Computed values

HSE run on ZrTaRh2 (space group P4/mmm) finished: elastic constant C44 = 53.60 GPa
PET-MAD-S 1.6 (machine-learned potential) run on RbZn5 (space group P6/mmm) finished: elastic constant C44 = 24.95 GPa, Poisson's ratio (Hill average) = 0.325, longitudinal speed of sound in a polycrystal = 3.314 km/s, transverse speed of sound in a polycrystal = 1.687 km/s, elastic Debye temperature = 208.0 K
PET-OMAD-S (machine-learned potential) run on Y2ScGa6 (space group P6/mmm) finished: elastic constant C44 = 50.77 GPa, Poisson's ratio (Hill average) = 0.248, longitudinal speed of sound in a polycrystal = 4.721 km/s, transverse speed of sound in a polycrystal = 2.732 km/s, elastic Debye temperature = 335.9 K
PET-MAD-S 1.6 (machine-learned potential) run on Li2SrSiS4 (space group I-42m) finished: elastic constant C44 = 28.09 GPa, Poisson's ratio (Hill average) = 0.260, longitudinal speed of sound in a polycrystal = 5.609 km/s, transverse speed of sound in a polycrystal = 3.195 km/s, elastic Debye temperature = 386.9 K